DFT results

1. Cs2Mg(H2P2O7)2·2H2O (P-1): r2SCAN meta-GGA oxygen 2p occupation number per atom 5.1, barycentre of the filled part of the O 2p band referenced to the valence band edge Ev -2.75 eV
2. SSn3Te2 (C2/c): r2SCAN+rVV10 lightness (L*) 85, a* (CIELAB colour) -2, color parameter b* 0.00, C* value in CIELAB color space 2
3. sodium actinium copper antimonide (NaAcCu2Sb2) (P-3m1): r2SCAN+rVV10 atomic volume 24.4 Å3/atom
4. Ba2FeWO6 (Immm): r2SCAN+U ⟨μ_spin(Fe)⟩ including induced moments 4 Bohr magnetons